First-principles data

| Crystal | Space group | System | Theory | DOS within ~0.2 eV of E_F [states/eV per atom] | Average v_F [10⁵ m/s] |
|---|---|---|---|---|---|
| Cu2SSe | P-6m2 | at 4 GPa | PBE+D2 | 0.647 | 4.817 |